Computed values

crystal, space group, system, method, remark, electron work function [eV]
Ag-Cu compound AgCu2, -, "(11-20) surface slab, approximately 8 Å thick, {211} in cubic notation, with platinum replacing the outermost silver", r2SCAN, doubtful, 4.75
Ca3WN3 (calcium tungsten nitride), "P6_3/m, no. 176", "(0001) surface plane, 7.5 Å slab", PBEsol, -, 2.71
Cu3Si, -, "(0001) film, about 8 Å thick, with Ag for the outermost Cu", HSE06, -, 4.58
Nb2W3Mo4, P-3m1, "(10-10) surface, 7.7 Å film", r2SCAN, -, 4.04
CaPdAgSi2 (calcium palladium silver silicide), "I-4m2, no. 119", "(100) surface plane, 8.4 Å slab", LDA, -, 3.92
Ba-Mg-Pd-Al compound BaMgPdAl, "R3m, no. 160", "(11-20) surface plane, 8.9 Å slab", r2SCAN, -, 2.91
FeGeOSe, "Pca2_1, no. 29", "isolated sheet, 1 layer thick", BEEF-vdW, not the ground state, 4.58
La2ScTe2S2(100) surface, "I4/mmm, no. 139", 7.2 Å slab, r2SCAN+D3(BJ)-ATM, -, 3.07